Simulation summary

[r2SCAN] Sn2GeSi9 in P3m1, -1.2% strain applied along the [0001] axis: electronic DOS in a window of about ±0.4 eV centered on the Fermi energy = 0.090 states/eV per atom, E(ε) − E(0) = 1.860 meV per atom, applied uniaxial stress (σ > 0 for tension) = -2.236 GPa
[HSE06] HfGe in Pnma: electronic DOS in a window of about ±0.4 eV centered on the Fermi energy = 0.203 states/eV per atom, maximum zone-centre phonon frequency ω_max of the modelled cell = 247.5 cm-1